Simulation summary

At the rev-vdW-DF2 level, Y2ZrP3 [I4/mmm, #139] shows a mean density of states in a window of roughly ±0.2 eV centred on EF of 0.266 states/eV per atom. At the r2SCAN level, BaCaZn2Ge2 [P-3m1, #164] (at the lattice parameters of BaCaZn2Sn2) shows a mean density of states in a window of roughly ±0.2 eV centred on EF of 0.073 states/eV per atom. At the r2SCAN level, W3V [Cmmm, #65] shows a mean density of states in a window of roughly ±0.2 eV centred on EF of 0.464 states/eV per atom and an average band velocity magnitude at EF of 6.085 10⁵ m/s. According to PBEsol, Ca3CoC4 [C2/m, #12] ((100) in-plane biaxial strain of -1%) has a mean density of states in a window of roughly ±0.2 eV centred on EF of 0.314 states/eV per atom, an E_strained − E_unstrained of 0.789 meV atom⁻¹ and an average in-plane stress (σxx + σyy)/2 (tensile > 0) of -0.876 GPa. According to PBEsol, Zr2V3Mn [R-3m, #166] has a mean density of states in a window of roughly ±0.2 eV centred on EF of 1.198 states/eV per atom, a Hill-averaged shear modulus GH of 42.16 GPa, an aggregate Young's modulus Y (VRH) of 116.8 GPa, a second-order elastic constant C11 of 226.1 GPa, a second-order elastic constant C12 of 130.9 GPa and a second-order elastic constant C13 of 143.5 GPa. At the AM05 level, Ni2Au [Fd-3m, #227] shows a mean density of states in a window of roughly ±0.2 eV centred on EF of 0.983 states/eV per atom. According to WC, YScAl4 [F-43m] has a mean density of states in a window of roughly ±0.2 eV centred on EF of 0.636 states/eV per atom. At the LDA level, BaRh2Sn [R-3m, #166] ([0001] axis strained uniaxially by +1.5%) shows a mean density of states in a window of roughly ±0.2 eV centred on EF of 0.732 states/eV per atom and an average band velocity magnitude at EF of 4.143 10⁵ m/s. At the PBEsol level, Ta3Te [Pm-3n] shows a mean density of states in a window of roughly ±0.2 eV centred on EF of 0.531 states/eV per atom, a Hill-averaged shear modulus GH of 91.89 GPa, an aggregate Young's modulus Y (VRH) of 238.2 GPa, a second-order elastic constant C11 of 342.8 GPa, a second-order elastic constant C12 of 120.5 GPa and a second-order elastic constant C44 of 80.92 GPa. According to LDA, ScNi4Ga [F-43m, #216] has a mean density of states in a window of roughly ±0.2 eV centred on EF of 0.717 states/eV per atom. At the PBEsol+SOC level, Hf2SiGe [Amm2] (on the lattice of Ti2SiGe) shows a mean density of states in a window of roughly ±0.2 eV centred on EF of 0.197 states/eV per atom. According to LDA, CuTiSn [P63mc] has a mean density of states in a window of roughly ±0.2 eV centred on EF of 0.588 states/eV per atom. At the r2SCAN level, NaHfS2 [R-3m, #166] shows a mean density of states in a window of roughly ±0.2 eV centred on EF of 0.331 states/eV per atom, an average band velocity magnitude at EF of 6.140 10⁵ m/s, a ħω_p (directional average) of 4.205 eV, a basal-plane Drude plasma energy ħω_p of 5.055 eV, a c-axis Drude plasma frequency of 1.396 eV and a bulk resistivity × MFP, directional mean of 17.95 10⁻¹⁶ Ω m². According to HSE06, AuGe2 [C2/c, #15] has a mean density of states in a window of roughly ±0.2 eV centred on EF of 0.335 states/eV per atom. According to optB88-vdW, InGaPSb [R3m] (+2.4% uniaxial strain along [0001]) has a mean density of states in a window of roughly ±0.2 eV centred on EF of 0.108 states/eV per atom and an axial stress under uniaxial loading (tensile positive) of 1.906 GPa. According to PBEsol, Zr4V2C3 [P31m, #157] has a mean density of states in a window of roughly ±0.2 eV centred on EF of 0.978 states/eV per atom.